At the evGW0@r2SCAN level, Hg substituting for Cd in MgCdSi2P4 in I-4 (1 in 4) shows a theoretical widest gap near the Fermi level of 1.998 eV and a theoretical gap between filled and empty levels of 1.998 eV.

At the HSE06 level, Mg3Cd2BeS3Te3 in Cm shows an onset of strong absorption (10 per μm) of 3.928 eV, a reflectance at 589 nm of 17.42 %, a refractive index at 589 nm of 2.433, an extinction coefficient at 589 nm of 0.000, a refractive index at 193 nm of 2.401 and an extinction coefficient at 193 nm of 1.890.

According to GGA-PBEsol, HgAlSCl in P3m1 (remark: doubtful: it relaxed to a cell whose proportions differ from the given one's by over 8%) has a formation energy of -0.90 eV/atom.

According to SOGGA, the (001) surface plane of CdO in Fm-3m (t_film = 11.8 Å) (remark: doubtful) has a work function of 4.88 eV.

At the MS-B86bl level, the (10-10) surface of Hf2Fe3Sn in P63/mmc (13.1 Å film) shows a work function of 3.81 eV.

According to r²SCAN, the (101) surface plane of Ta5WRu4 in P4/mmm (t_film = 9.4 Å) has a density of states within about 0.2 eV of the Fermi level of 0.680 states/eV per atom.

At the HSE03 level, H_i[0] in Ir2Rh9Pt in P4/mmm (48-atom supercell) (remark: doubtful: the result may have an error that comes from the set-up or the analysis) shows a density of states within about 0.4 eV of the Fermi level of 1.001 states/eV per atom.

According to r²SCAN, FeCo2B in Pnma has a formation energy of -0.19 eV/atom.

According to GGA-PBEsol, ZrTaO4 in P21/c has a density of states within about 0.4 eV of the Fermi level of 0.466 states/eV per atom.

At the r2SCAN+rVV10 level, RuPtNiAl3 in P4mm (remark: doubtful: it includes the strain energy of another functional's geometry) shows a formation energy of -0.84 eV/atom.

At the GGA-PBEsol level, Co substituting for Pd in PdAl2 in Fm-3m (1 in 8) (remark: doubtful) shows a substitution energy of 0.94 eV.

According to r²SCAN, Cu_Al in CsCl-type RuAl (sublattice concentration 1/16) has a density of states within about 0.4 eV of the Fermi level of 0.777 states/eV per atom.

Experiment gives MgSO4 (orthorhombic) a formation enthalpy of -1278.2 kJ/mol (298 K). At the MACE-MPA-0+D3(BJ) (machine-learned potential) level, MgSO4 in I41/amd shows a formation energy of -2.15 eV/atom.

At the r²SCAN level, RuPN in Pmn21 shows a density of 7.019 g/cm³, a mean distance to the nearest neighbour of 1.824 Å, a lattice constant a of 2.800 Å, a lattice constant b of 4.546 Å, a lattice constant c of 5.429 Å and a mean distance from N to its nearest neighbour of 1.693 Å.

At the HSE06 level, Na5GaGe2 in P21/m shows a theoretical band gap of 0.39 eV.

According to r²SCAN, the (100) surface plane of RuO2 in C2/m (t_film = 20.7 Å) has a density of states within about 0.2 eV of the Fermi level of 0.546 states/eV per atom.

According to GGA-PBEsol, Pb4MgSeS4 in I4/m has a formation energy of -0.69 eV/atom.

According to PET-OMAD-S (machine-learned potential), Sb substituting for Pd in PdF2 in Pa-3 (1 in 8) has a substitution energy of -3.01 eV.

According to optB88-vdW, HfTiV2Ge2 in I4mm has a density of states within about 0.4 eV of the Fermi level of 0.641 states/eV per atom.

According to MACE-MPA-0 (machine-learned potential), Pd6SiSb2 in P-62m has a shear modulus (Hill average) of 32.08 GPa, a Young's modulus (Hill average) of 89.08 GPa, an elastic constant C11 of 196.1 GPa, an elastic constant C12 of 121.5 GPa, an elastic constant C13 of 115.7 GPa and an elastic constant C33 of 135.6 GPa.

At the PET-OMat-S+D3(BJ) (machine-learned potential) level, In2Al2BAs3P2 in Cm shows a volume of 21.4 Å³/atom.

At the MS-PBEl level, v_Ag[0] in Ca2AgAl7 in P4mm (40-atom supercell, referenced to the pure elements) (remark: doubtful: it includes the strain energy of another functional's geometry) shows a formation energy of 1.51 eV.

At the PET-MAD-S 1.6 (machine-learned potential) level, the (001) surface plane of TiGa2 in I41/amd (t_film = 6.0 Å) shows a surface energy of 1.58 J/m2.

At the HSE06 level, the (110) surface of NiCuAl2 in Fm-3m (4.1 Å film) shows a work function of 4.78 eV.